Computed values

HSE06 on r2SCAN geometries run on low-density amorphous InGaZnO4 (5.53 g/cm³), O atom (bonded to 2 In and 2 Zn at 1.91 to 2.29 Å), pristine structure from quench run 1 (remark: such values missed their lab check; a learned potential made the glass) finished: C_Q (e²qQ/h) of ¹⁷O = -1.94 MHz